DFT results

Q: What does GGA-PBEsol give for the (112̄0) facet of BAlAsSb (R3m, rhombohedral) (3.9 Å thick film) (remark: doubtful: it includes the strain energy of another functional's geometry)?
A: The surface formation energy is 0.69 J/m^2.

Q: What does LDA give for the (112̄0) facet of NiHgAl₄ (R3̄m, rhombohedral) (6.2 Å thick film) (remark: doubtful: it includes the strain energy of another functional's geometry)?
A: The surface formation energy is 1.53 J/m^2.